Simulation summary

Task: estimate the DFT-HSE06 result for the (10-10) surface of BaCaCr2O8 (space group P-3m1) (ending in O (out of CrO2) over CrO (out of CrO2) and 2 O, from the bulk band edges).
Answer: electron affinity 5.29 eV

Q: What does DFT-HSE06 give for the (010) surface of HgCdS2 (space group Pmn21) (ending in half a plane of HgS over CdS, from the bulk band edges)?
A: The electron affinity is 5.59 eV.